{"compound": "H-Si(110) surface with each top Si atom singly terminated", "system": "etch step (*Si)(*SiH)2Si• + CF3I(g) → (*Si)(*SiH)2SiI + CF3(g) (the dangling bond taking I from CF3I), in-plane cell area of 1.25 nm²", "method": "transition-state theory on RPBE//r²SCAN+rVV10", "remark": "r2SCAN+rVV10 missed its lab check on barriers; a barrierless path may exist; semilocal DFT tends to lower or remove radicals' barriers; the saddle may be that of another motion", "common logarithm of the rate in s⁻¹ per empty site for crossing the barrier from the gas at 1 Torr and 25 °C": -1.8, "common logarithm of the rate in s⁻¹ per empty site for crossing the barrier from the gas at 1 Torr and 250 °C": -0.5, "common logarithm of the rate in s⁻¹ per empty site for crossing the barrier from the gas at 1 Torr and 600 °C": 0.3}
{"compound": "α-cristobalite SiO2(101) at a hydroxyl coverage of 4.9 nm⁻² (one OH per silanol Si)", "system": "reaction O-BCl2* + H2O2 → O-BCl(OOH)* + HCl (co-reactant's ligand exchange; following O-H* + BCl3 → O-BCl2* + HCl; the grafted B is bonded to one O of the surface), simulation cell of area 1.63 nm²", "method": "transition-state theory on RPBE//r²SCAN+rVV10", "remark": "r2SCAN+rVV10 missed its lab check on barriers", "log_10 r for barrier crossing from the gas phase (r in s⁻¹ per unoccupied site, p = 1 Torr, T = 100 °C)": -2.4, "log_10 r for barrier crossing from the gas phase (r in s⁻¹ per unoccupied site, p = 1 Torr, T = 200 °C)": -2.0, "log_10 r for barrier crossing from the gas phase (r in s⁻¹ per unoccupied site, p = 1 Torr, T = 300 °C)": -1.7, "log_10 r for barrier crossing from the gas phase (r in s⁻¹ per unoccupied site, p = 1 Torr, T = 400 °C)": -1.5}
{"compound": "Ge(100)-(2×1) saturated with coadsorbed OH and H (one of each per dimer, OH in a same-side arrangement along the row)", "system": "etch step (*Ge)2(*GeH)Ge(OH) + HF(g) → (*Ge)2GeF(OH) + *GeH2 (HF breaking the Ge-Ge dimer bond), reactive Ge, pre-reaction bond lengths O 1.80, Ge 2.44, Ge 2.45, Ge 2.51 Å, 2.51 Å bond broken, 1.28 nm² supercell", "method": "transition-state theory on HSE06-D3(BJ)//r²SCAN+rVV10 with a ωB97M-V cluster correction", "remark": "r2SCAN+rVV10 missed its lab check on barriers", "common logarithm of the rate in s⁻¹ per empty site for crossing the barrier from the gas at 1 Torr and 250 °C": -7.5, "common logarithm of the rate in s⁻¹ per empty site for crossing the barrier from the gas at 1 Torr and 600 °C": -3.1, "log base 10 of the per-second reaction rate constant of the adsorbed species at 25 °C": -16.7, "log base 10 of the per-second reaction rate constant of the adsorbed species at 250 °C": -3.7, "log base 10 of the per-second reaction rate constant of the adsorbed species at 600 °C": 3.3}
{"compound": "GaAs(110) (clean surface)", "system": "etch step CHF3(g) → CHF2 (on 1 As) + F (on 1 Ga) (CHF3 breaking its C-F bond), in-plane cell area of 1.35 nm²", "method": "transition-state theory on rev-vdW-DF2//r²SCAN+rVV10", "remark": "not checked against measurements", "common logarithm of the rate in s⁻¹ per empty site for crossing the barrier from the gas at 1 Torr and 25 °C": -15.7, "common logarithm of the rate in s⁻¹ per empty site for crossing the barrier from the gas at 1 Torr and 250 °C": -8.2, "common logarithm of the rate in s⁻¹ per empty site for crossing the barrier from the gas at 1 Torr and 600 °C": -4.0, "log base 10 of the per-second reaction rate constant of the adsorbed species at 25 °C": -8.7, "log base 10 of the per-second reaction rate constant of the adsorbed species at 250 °C": -0.1}